Computed values

Compound	Case	Functional	Remark	Log10 of the net rate per site in s⁻¹, ignoring competing reactions (150 °C)	Log10 of the net rate per site in s⁻¹, ignoring competing reactions (250 °C)	Log10 of the net rate per site in s⁻¹, ignoring competing reactions (350 °C)	Log10 of the net rate per site in s⁻¹, ignoring competing reactions (450 °C)
amorphous SiO2 surface with an OH density of 4.1 nm⁻²	reaction O-H* + WF6 → O-WF5* + HF, 1.45 nm² supercell, gas pressure 10 Pa	transition-state theory on HSE06-D3(BJ)//r2SCAN+rVV10	r2SCAN+rVV10 missed its lab check on sticking probabilities; one patch of a glass that a learned potential made; the slab has a lower form	-2.2	-2.0	-1.9	-1.8